First-principles data

compound & method & remark & result \\
\hline
monoclinic TaON (11$\bar{1}$)/chalcopyrite AgInTe$_{2}$ (001) heterointerface & r²SCAN+rVV10 with HSE06 band edges & - & band offset VBM(TaON) − VBM(AgInTe$_{2}$) -2.37 eV; band offset CBM(TaON) − CBM(AgInTe$_{2}$) -0.09 eV \\
P-4m2 CdZnTe2(100) [zincblende (110)] on F-43m GaSb(110) & HSE & not checked against measurements & band offset VBM(CdZnTe$_{2}$) − VBM(GaSb) -0.72 eV; band offset CBM(CdZnTe$_{2}$) − CBM(GaSb) 0.17 eV \\
hexagonal BN (0001)/tetragonal Ba$_{2}$OTe (001) heterointerface & r²SCAN+rVV10 with HSE06 band edges & - & band offset VBM(BN) − VBM(Ba$_{2}$OTe) -2.61 eV; band offset CBM(BN) − CBM(Ba$_{2}$OTe) 0.49 eV \\
Amm2 BaTiO3(100) on P-4m2 HgCdTe2(001) [zincblende (100)] & r²SCAN+rVV10 with HSE06 band edges & - & band offset VBM(BaTiO$_{3}$) − VBM(HgCdTe$_{2}$) -2.18 eV; band offset CBM(BaTiO$_{3}$) − CBM(HgCdTe$_{2}$) 0.90 eV \\
SrZn₂As₂(0001)/PrCuS₂(001) heterojunction & r²SCAN+rVV10 with HSE06 band edges & 4f levels left out & band offset VBM(SrZn$_{2}$As$_{2}$) − VBM(PrCuS$_{2}$) 0.78 eV; band offset CBM(SrZn$_{2}$As$_{2}$) − CBM(PrCuS$_{2}$) -0.19 eV \\
cubic Si (110)/tetragonal Ga$_{2}$AsP (100) [zincblende (110)] heterointerface & r²SCAN+rVV10 with HSE06 band edges & not checked against measurements & band offset VBM(Si) − VBM(Ga$_{2}$AsP) -0.07 eV; band offset CBM(Si) − CBM(Ga$_{2}$AsP) -0.71 eV \\
tetragonal Ba$_{4}$As$_{2}$O (101)/tetragonal Ba$_{2}$ZnN$_{2}$ (101) heterointerface & r²SCAN+rVV10 with HSE06 band edges & - & band offset VBM(Ba$_{4}$As$_{2}$O) − VBM(Ba$_{2}$ZnN$_{2}$) 0.59 eV; band offset CBM(Ba$_{4}$As$_{2}$O) − CBM(Ba$_{2}$ZnN$_{2}$) 0.54 eV \\
monoclinic HfZrO$_{4}$ (001) [ferroelectric hafnia (100)]/rhombohedral RhF$_{3}$ (01$\bar{1}$2) heterointerface & r²SCAN+rVV10 with HSE06 band edges & - & band offset VBM(HfZrO$_{4}$) − VBM(RhF$_{3}$) 0.08 eV; band offset CBM(HfZrO$_{4}$) − CBM(RhF$_{3}$) 2.59 eV \\
R-3c CaCO3(21-34) on F-43m SiC(110) & r²SCAN+rVV10 with HSE06 band edges & - & band offset VBM(CaCO$_{3}$) − VBM(SiC) -2.49 eV; band offset CBM(CaCO$_{3}$) − CBM(SiC) 2.42 eV \\
orthorhombic PtO$_{2}$ (100)/cubic RuSi (100) heterointerface & r²SCAN+rVV10 with HSE06 band edges & - & band offset VBM(PtO$_{2}$) − VBM(RuSi) -0.86 eV; band offset CBM(PtO$_{2}$) − CBM(RuSi) 0.55 eV \\
F-43m CuI(110) on I-42d CuAlTe2(110) & r²SCAN+rVV10 & not checked against measurements & band offset VBM(CuI) − VBM(CuAlTe$_{2}$) -0.10 eV; band offset CBM(CuI) − CBM(CuAlTe$_{2}$) -0.13 eV \\
chalcopyrite MgGeP$_{2}$ (001)/tetragonal ZnGeAs$_{2}$ (100) heterointerface & HSE & not checked against measurements & band offset VBM(MgGeP$_{2}$) − VBM(ZnGeAs$_{2}$) -0.64 eV; band offset CBM(MgGeP$_{2}$) − CBM(ZnGeAs$_{2}$) 0.39 eV \\
F-43m BP(110) on Pnma MoO3(100) & r²SCAN+rVV10 with HSE06 band edges & - & band offset VBM(BP) − VBM(MoO$_{3}$) 2.14 eV; band offset CBM(BP) − CBM(MoO$_{3}$) 0.89 eV \\
half-Heusler LiAlGe (110)/tetragonal MgF$_{2}$ (110) heterointerface & r²SCAN+rVV10 with HSE06 band edges & - & band offset VBM(LiAlGe) − VBM(MgF$_{2}$) 7.34 eV; band offset CBM(LiAlGe) − CBM(MgF$_{2}$) -1.97 eV \\
P-AuBr (001)/InSe (0001) (P$\bar{6}$m2) heterointerface & r²SCAN+rVV10 with HSE06 band edges & - & band offset VBM(AuBr) − VBM(InSe) -0.18 eV; band offset CBM(AuBr) − CBM(InSe) 1.22 eV \\
I4/mmm CaO2(001) on Pnma Sr3GeO(010) & r²SCAN+rVV10 with HSE06 band edges & - & band offset VBM(CaO$_{2}$) − VBM(Sr$_{3}$GeO) -3.05 eV; band offset CBM(CaO$_{2}$) − CBM(Sr$_{3}$GeO) 1.40 eV \\